## β-lithium iron(II) phosphate, 600 K
r2SCAN+U results
frequency below which heat is carried (50%): 93 cm-1
frequency below which heat is carried (90%): 250 cm-1

## BiCuP2Se6 (R-3, No. 148), 300 K
r2SCAN+rVV10 results
lattice thermal conductivity (a): 1.2 W/(m K)
lattice thermal conductivity (b): 1.2 W/(m K)
lattice thermal conductivity (c): 0.52 W/(m K)

## AgPtPS2 (Cmc21, No. 36)
DFT-r2SCAN results
strongest Raman line: 345 cm-1
strongest Raman line percent of area: 54
strongest Raman line efficiency: 30000 ×10⁻⁹ per cm per sr
total Raman efficiency: 55000 ×10⁻⁹ per cm per sr
mean electronic permittivity: 14.00

## LaCuGe2 (Cmcm, No. 63)
DFT-r2SCAN results
resistivity rise at 300 K: 0.35 % per K
resistivity at 77 K: 6.9 μΩ cm
resistivity of 8nm wire along best of three axes at 300 K: 56 μΩ cm
current weighted mean free path at 300 K: 7.5 nm
Drude lifetime at 300 K: 10 fs
electronic thermal conductivity by Wiedemann Franz at 300 K: 20 W/(m K)